ZnGa2 [Fm-3m] / WC (remark: doubtful) / mean Fermi speed 13.23 10⁵ m/s
Au-Pd-In compound AuPd2In [P-3m1, No. 164] / DFT-PBEsol (remark: doubtful) / mean Fermi speed 6.430 10⁵ m/s
nickeline (AsNi) [P63/mmc, No. 194] / DFT-r2SCAN (remark: doubtful) / mean Fermi speed 5.925 10⁵ m/s
ZnAl [Fd-3m] / DFT-PBE / mean Fermi speed 13.30 10⁵ m/s